DFT results

| formula | symmetry | case | functional | εzz (z normal to the (001) plane) [%] |
|---|---|---|---|---|
| MgBe2ZnS4 | P-42m | +1% biaxial strain in the (001) plane | HSE06 | -0.968 |
| monoclinic YScAl2N4 | No. 12 | ε_biax = +3% in the (001) plane | r2SCAN | -3.201 |
| tetragonal LiBiOSe | No. 129 | ε_biax = -2.25% in the (001) plane | r2SCAN | 1.949 |
| tetragonal dilithium oxide | No. 136 | ε_biax = +2% in the (001) plane | PBEsol | -0.763 |
| β-vanadia | - | ε_biax = +2.4% in the (001) plane | r2SCAN+D3(BJ) | -2.549 |
| BaZnO2 | Cmcm | -1.5% biaxial strain in the (001) plane | HSE06 | 1.042 |
| tetragonal YSc2InN4 | No. 99 | ε_biax = +0.75% in the (001) plane | r2SCAN | -0.556 |
| tetragonal ordered CdS0.5Se0.5 | No. 141 | ε_biax = -0.75% in the (001) plane | r2SCAN | 0.604 |